Computed values

## Hf2Zr3N5 (space group I4/mmm)
PET-MAD-S 1.6 (machine-learned potential) results
bulk modulus: 215 GPa

## K3RbAuBr2Cl (space group Pm)
PET-OMAD-S (machine-learned potential) results
bulk modulus: 15 GPa

## RhZn2Ga (space group P63/mmc)
PET-OMat-S (machine-learned potential) results
bulk modulus: 110 GPa

## Cd2Hg8S5Se5 (space group Cm)
SevenNet-l3i5 (machine-learned potential) results
bulk modulus: 47 GPa

## Ti4FeNi (space group P4/mmm)
EAM (force field) results
bulk modulus: 122 GPa

## RuPt5Pd4 (space group P4/mmm)
PBEsol results
bulk modulus: 258 GPa

## Ga4Al4AsSb7 (space group Cm)
PBEsol results
bulk modulus: 54 GPa

## Li6LaCeBi4 (space group C2/m)
MACE-MPA-0 (machine-learned potential) results
bulk modulus: 39 GPa

## BaGa3 (space group P63/mmc)
PBEsol results
bulk modulus: 40 GPa

## Na2ScSbS4 (space group P2/m)
PBEsol results
bulk modulus: 51 GPa

## RbBrF (space group I4/mmm)
SevenNet-l3i5 (machine-learned potential) results
bulk modulus: 18 GPa

## Ti2TaAl9 (space group C2/m)
EAM (force field) results
bulk modulus: 78 GPa

## Rb2PdBr2ClI (space group Amm2)
r2SCAN results
bulk modulus: 11 GPa

## BaAl4O7 (space group P63/m)
MACE-MPA-0 (machine-learned potential) results
bulk modulus: 148 GPa

## Hf3N (space group P6322)
r2SCAN results
bulk modulus: 168 GPa

## RhAl3S6 (space group R-3)
SevenNet-l3i5+D3(BJ) (machine-learned potential) results
bulk modulus: 88 GPa

## Al5PAsSb3 (space group Imm2)
PBEsol results
bulk modulus: 62 GPa

## RbNaCdSe2 (space group Cccm)
PBEsol results
bulk modulus: 18 GPa

## HfFeGe (space group P4/nmm)
MACE-MPA-0 (machine-learned potential) results
bulk modulus: 133 GPa

## CuCd2GaTeS3 (space group Cm)
PET-OMat-S (machine-learned potential) results
bulk modulus: 54 GPa

## Ti3Ir2In3 (space group P-62m)
PET-MAD-S 1.6 (machine-learned potential) results
bulk modulus: 139 GPa

## Ba3SiGe2O9 (space group R-3m)
rigid-ion Morse (force field) results
bulk modulus: 134 GPa

## Zn2SnPbAs2Sb2 (space group C2)
SevenNet-0 (machine-learned potential) results
remark: doubtful: it relaxed to a cell whose proportions differ from the given one's by over 8%
bulk modulus: 39 GPa

## Au3In2Sb (space group Cmcm)
PBEsol results
bulk modulus: 91 GPa